Q: What does PET-OMAD-S (machine-learned potential) give for SnSi4Ge5 in Imm2 (+2% biaxial strain in the (001) plane)?
A: The energy relative to the unstrained structure is 5.859 meV per atom and the avg. in-plane stress (+ = tension) is 2.046 GPa.

Task: estimate the PET-MAD-S 1.6 (machine-learned potential) result for monoclinic ordered W0.5Mo0.5O3 in P2_1/m, No. 11 (biaxially strained by +3% in the (001) plane, cell otherwise fixed).
Answer: energy relative to the unstrained structure 27.15 meV per atom and avg. in-plane stress (+ = tension) 9.841 GPa

Task: estimate the DFT (PBEsol) result for beta-F2Pb (biaxially strained by -2.4% in the (001) plane).
Answer: energy relative to the unstrained structure 7.690 meV per atom and avg. in-plane stress (+ = tension) -2.835 GPa

Task: estimate the DFT (PBEsol) result for SrZrO3 in Pnma (-0.75% uniaxial strain along [010]).
Answer: energy relative to the unstrained structure 0.602 meV per atom and stress along the uniaxial loading direction (positive for tension) -1.820 GPa

Q: What does PET-MAD-S 1.6+D3(BJ) (machine-learned potential) give for InAlGa2O6 in R3 (+3% uniaxial strain along [1-100], other dimensions held)?
A: The energy relative to the unstrained structure is 10.08 meV per atom and the stress along the uniaxial loading direction (positive for tension) is 10.49 GPa.

Q: What does MACE-MPA-0 (machine-learned potential) give for rhombohedral C3Ti4 in R3m, No. 160 (ε = +2% along [0001], all other strain components zero)?
A: The energy relative to the unstrained structure is 3.824 meV per atom and the stress along the uniaxial loading direction (positive for tension) is 5.028 GPa.

Q: What does MACE-MPA-0 (machine-learned potential) give for IrRhCo8 in P3m1 (-1.5% biaxial strain in the (0001) plane)?
A: The energy relative to the unstrained structure is 8.582 meV per atom and the avg. in-plane stress (+ = tension) is -7.976 GPa.

Q: What does SevenNet-l3i5 (machine-learned potential) give for L10 AuAg in P4/mmm (+1% biaxial strain in the (100) plane)?
A: The energy relative to the unstrained structure is 1.145 meV per atom and the avg. in-plane stress (+ = tension) is 1.042 GPa.